DFT-HSE06 run on Ni₃Mg₂Si in R3̄m, No. 166 (remark: doubtful: it includes the strain energy of another functional's geometry) finished: heat of formation = -0.48 eV atom⁻¹
r2SCAN+rVV10 run on Ir₃Si₂ in P3̄m1, No. 164 (remark: doubtful: it includes the strain energy of another functional's geometry) finished: heat of formation = -0.68 eV atom⁻¹
PET-OMAD-S (machine-learned potential) run on TiTa2SiC4 in R3m finished: heat of formation = -0.42 eV atom⁻¹
DFT-r2SCAN run on SnPd₂ in P6₃/mmc, No. 194 finished: heat of formation = -0.50 eV atom⁻¹